Computed values

Crystal	Symmetry	Theory	Result
Ir6RuLa12	No. 148	r2SCAN	field gradient Vzz (Ir) -22.2 ×10²¹ V/m²; field gradient's asymmetry (Ir) 0.71
IrSnCuS4	No. 74	r2SCAN	field gradient Vzz (Ir) 7.57 ×10²¹ V/m²; field gradient's asymmetry (Ir) 0.67; quadrupole coupling size (Ir) 149 MHz; highest NQR line (Ir) 80.1 MHz